interfacial F in the Rh(111)/N-TaN(0001) coincidence interface (N-terminated TaN, WC structure type) (one solute atom per 1.00 nm², matched at 16:13 surface cells, rotated by 13.9°, TaN strained by 1.5% and 1.5%) was studied in r2SCAN (remark: not checked against measurements; an idealized interface, with no sites tried inside the TaN), where its ΔE_seg for the most stable segregation site, bulk Rh substitutional reference (negative = attractive) equals -1.80 eV.

an adlayer of NO on Si-terminated CoSi2(111) (1.12 nm² cell) was studied in rev-vdW-DF2 (remark: not checked against measurements; at best metastable in rev-vdW-DF2; a forced packing, past saturation), where its mean adsorption energy per adsorbate at 12.6 per nm² (negative values mean binding) equals -1.21 eV.

Within ωB97M(2)//PBE0-D3(BJ), the gas-phase reaction B(OtBu)3 + HF → BF(OtBu)2 + tBuOH (remark: not checked against measurements; the barrier from the reactants' complex may be much higher) is found to have a ΔH^‡ at 298 K for one step, referenced to isolated reactants of 69.9 kJ/mol.

Within rev-vdW-DF2 on r²SCAN+rVV10 geometries, the reaction Si-C + NH3 → Si-NH2 + H-C of one molecule with one Si-C bond in OSG network (SiCOH) of composition Si32C16O48H32 whose bridging units are 25% CH2 (at one 1.85 Å bond picked as typical, with the attacked Si bonded to 2 O and 2 C, and the leaving C to 2 H and 2 Si at angles of 110°, 110° and 111° to the bond) (remark: not checked against measurements; the glass is a bond-switching model) is found to have an initial-state energy (molecule next to the bond) referenced to the free gas and the bare glass of -0.50 eV.

gaseous FeH(CO)3⁺ (triplet, cation of: tricarbonylhydridoiron) was studied in ωB97X-D3(BJ), where its minimum stockholder (Hirshfeld) spin population summed over C and O of one carbonyl ligand equals -0.04 and its highest Hirshfeld spin density on any one CO ligand equals 0.01.

the gas-phase dissociative ionization e⁻ + V(O)Me2 → V(O)Me⁺ + CH3 + 2 e⁻ was studied in B2GP-PLYP-D3(BJ)//ωB97X-D3(BJ) (remark: not checked against measurements), where its 0 K thermochemical threshold energy equals 10.12 eV.

Within r²SCAN ΔSCF, an In atom (neighbours O at 2.11, 2.17, 2.25, 2.25 and 2.38 Å; H at 1.87 Å; nearest metal In at 3.23 Å; 1.8 Å from the defect) at an O vacancy holding one H (charge -1; as H on metal; the missing O was bonded to 4 In; nearest metals In at 1.8 Å, In at 2.0 Å, In at 2.6 Å, In at 2.8 Å and In at 3.4 Å) in amorphous In-Ga-Zn oxide (In:Ga:Zn = 4:1:1) (remark: not checked against measurements; a learned potential made the glass; it may ionize in a larger cell; metals trap two of the electrons, and in HSE06 such forms are almost never as stable as charge +1; without the cell's charged background, about 0.2 eV higher per unit of positive charge) is found to have an In 3d core-level binding energy shift relative to the In average in the defect-free film of 0.17 eV.

Within DD-r²SCAN, a Ti_C center in cubic diamond (carbon) (in its lowest form at each charge) is found to have a relaxation volume in charge state +1 with the Fermi level at the valence band maximum of 11.3 Å3, a relaxation volume for q = +1, E_F at the CBM of 12.1 Å3, a biaxial strain coefficient of the defect formation energy ((001) plane, tensile positive), lowest value over all orientations, charge state +1, Fermi energy at the valence-band edge of -591 meV/%, a largest (most positive) strain derivative of the formation energy among defect orientations, (001) biaxial tension, charge state +1, Fermi level at the valence band maximum of -584 meV/%, a strain sensitivity of the defect formation energy under [110] uniaxial tensile stress, signed minimum over orientations (q = +1, Fermi level at VBM) of -400 meV/% and a maximum strain derivative of the defect formation energy over orientations, uniaxial tension along [110], charge state +1, Fermi level at the VBM of -185 meV/%.

Within r²SCAN+rVV10 on rescaled rev-vdW-DF2 geometries, a single N dopant replacing a host atom 0.7 Å under the Ru(10-10) surface (N relaxes off the site) (remark: the same calculation in rev-vdW-DF2 missed its lab check on pure metals; metastable, as the impurity lies lower away from the site) is found to have a substitution energy E_sub with NH3 gas minus 3/2 H2 as the N reservoir and solid Ru as the Ru reservoir of 1.87 eV and an energy of the impurity at this site relative to the same kind of site 4.6 Å deep (negative means more stable here) of -2.40 eV.

Within PBEsol (partly with r²SCAN force constants) + T-matrix and Boltzmann transport, interstitial Mg in zinc-blende GaP (F-43m) (charge +2, no free-carrier scattering) (remark: the same calculation in r2SCAN missed its lab check on dopants that give free carriers; the defect's scattering is probably a little low) is found to have a defect density threshold for 10% suppression of κ_ph at room temperature of 9.1e+18 cm⁻³ and a defect density threshold for 50% suppression of κ_ph at room temperature of 1.4e+20 cm⁻³.

Within r²SCAN+rVV10 + transition-state theory with a kT/h prefactor, a silicon dangling bond back-bonded to three silicon atoms near the interface of Al2O3 with Si(001) (0.9 Å into the Si from interface 1, the upper (001) face of Si against Al2O3, total charge 0, reaction: Si• + NH3 → Si-NH2 + H) (remark: one path at one site in one model; the bonds that change differ from those named; the released atom ends up bonded, not free; not checked against measurements) is found to have a base-10 logarithm of the zero-point-corrected forward rate in s⁻¹ at 125 °C of -5.8 and a base-10 logarithm of the zero-point-corrected forward rate in s⁻¹ at 400 °C of 2.1.

Within r²SCAN-D4//ωB97X-D3(BJ), the exchange reaction MoF5(g) + BH3(g) → MoHF4(g) + BH2F(g) (remark: not checked against measurements) is found to have a transition-state enthalpy at 298 K (relative to the separated reactants, doublet path, step 2 of 2) of -49.3 kJ/mol.